Ti at the Σ13 (510)[001] STGB in fcc Al, Al substitutional site, 2.1 Å off the boundary plane, 1 solute/1.22 nm²; r2SCAN meta-GGA (remark: this method missed its lab check; may depend on the cell's size); E_seg relative to a substitutional site in bulk Al (negative if bound) 0.12 eV